- Hf1 Sb5 Sc4 in Immm: r2SCAN+rVV10 normalized first moment of the occupied Sb 5p projected density of states about EF -3.00 eV